* Y3MgIn2 (Cmmm, no. 65): r2SCAN meta-GGA ε2^inter(3 eV) 11, ε2^inter(5 eV) 5.2
* Sr3ScTa2O9 (P-3m1, no. 164): r2SCAN meta-GGA ε2^inter(3 eV) 0.06, ε2^inter(5 eV) 0.94
* Pd6S (P-31c, no. 163): r2SCAN meta-GGA ε2^inter(3 eV) 12, ε2^inter(5 eV) 4.8
* Pt12In3Sn (P4/mmm): r2SCAN meta-GGA ε2^inter(0.5 eV) 22, ε2^inter(0.75 eV) 28, ε2^inter(1 eV) 31, ε2^inter(1.25 eV) 27, ε2^inter(1.5 eV) 37, ε2^inter(2 eV) 42
* Ca3Al4Si2 (P-62m, no. 189): r2SCAN meta-GGA ε2^inter(3 eV) 19, ε2^inter(5 eV) 4.8
* Ti3Pt2In3 (P-62m, no. 189): r2SCAN meta-GGA ε2^inter(3 eV) 14, ε2^inter(5 eV) 12
* Mg2Ir (I4/mmm, no. 139): r2SCAN meta-GGA ε2^inter(3 eV) 9.2, ε2^inter(5 eV) 6.7
* Ag2InTeSe4 (I-4m2, no. 119): r2SCAN meta-GGA ε2^inter(3 eV) 11, ε2^inter(5 eV) 7.5
* Sr3Ag3Al8 (Immm): r2SCAN meta-GGA ε2^inter(0.5 eV) 21, ε2^inter(0.75 eV) 26, ε2^inter(1 eV) 39, ε2^inter(1.25 eV) 34, ε2^inter(1.5 eV) 32, ε2^inter(2 eV) 25
* ordered Mg1.5Zn4.5Al (Immm, no. 71): r2SCAN meta-GGA ε2^inter(3 eV) 12, ε2^inter(5 eV) 1.9
* RhGeTe4 (C2/m, no. 12): r2SCAN+rVV10 ε2^inter(3 eV) 12, ε2^inter(5 eV) 5.9
* Pd2CuSb (Fm-3m): r2SCAN meta-GGA ε2^inter(0.5 eV) 61, ε2^inter(0.75 eV) 22, ε2^inter(1 eV) 12, ε2^inter(1.25 eV) 8.5, ε2^inter(1.5 eV) 3.9, ε2^inter(2 eV) 9.0
* V2CuAl (P2_1/m, no. 11): r2SCAN meta-GGA ε2^inter(3 eV) 23, ε2^inter(5 eV) 8.5
* ErCoC2 (Amm2, no. 38): r2SCAN meta-GGA ε2^inter(0.5 eV) 15, ε2^inter(0.75 eV) 22, ε2^inter(1 eV) 13, ε2^inter(1.25 eV) 14, ε2^inter(1.5 eV) 12, ε2^inter(2 eV) 13
* Ca8NiAu2 (C2/m, no. 12): r2SCAN meta-GGA ε2^inter(3 eV) 2.6, ε2^inter(5 eV) 3.2
* BaSi3 (P6_3/mmc, no. 194): r2SCAN meta-GGA ε2^inter(3 eV) 15, ε2^inter(5 eV) 11
* Ca3Pd4P4 (Immm, no. 71): r2SCAN meta-GGA ε2^inter(3 eV) 7.3, ε2^inter(5 eV) 6.3
* LiCaSi2 (Pnma, no. 62): r2SCAN meta-GGA ε2^inter(0.5 eV) 22, ε2^inter(0.75 eV) 16, ε2^inter(1 eV) 10, ε2^inter(1.25 eV) 6.9, ε2^inter(1.5 eV) 8.6, ε2^inter(2 eV) 7.2
* Cu8Au2Si (C2/m, no. 12): r2SCAN meta-GGA ε2^inter(3 eV) 8.4, ε2^inter(5 eV) 5.9
* Mg2TaIr3 (Cmmm, no. 65): r2SCAN meta-GGA ε2^inter(3 eV) 16, ε2^inter(5 eV) 12
* ScPd2Ga (P6_3/mmc, no. 194): r2SCAN meta-GGA ε2^inter(3 eV) 12, ε2^inter(5 eV) 6.5
* ordered RhSb0.25As0.75 (Pm, no. 6): r2SCAN meta-GGA ε2^inter(0.5 eV) 42, ε2^inter(0.75 eV) 36, ε2^inter(1 eV) 26, ε2^inter(1.25 eV) 21, ε2^inter(1.5 eV) 19, ε2^inter(2 eV) 22
* Ca2RhCuIn (Imm2, no. 44): r2SCAN meta-GGA ε2^inter(3 eV) 6.8, ε2^inter(5 eV) 4.1
* NiGeSe (Pca2_1, no. 29): r2SCAN meta-GGA ε2^inter(3 eV) 23, ε2^inter(5 eV) 8.7